When a lattice Al atom given an initial recoil energy in AlAs (aluminum arsenide) (F-43m, cubic) (10.9 eV PKA bonded to 4 As, 144-atom supercell, 0 K, recoil along [0.27 -0.77 1], 48° from the direction to a bonded neighbor, impact parameter 1.0 Å relative to the Al atom 3.9 Å ahead, single trajectory) is calculated with r2SCAN molecular dynamics, the elapsed time t at peak PE is 142.1 fs, the distance between the recoiling atom and its original site at the time of maximum PE is 4.99 Å, the closest approach between any two aluminum atoms in the cell is 2.35 Å, the minimum Al–As distance reached in the cell is 1.99 Å and the closest approach between any two arsenic atoms in the cell is 3.13 Å.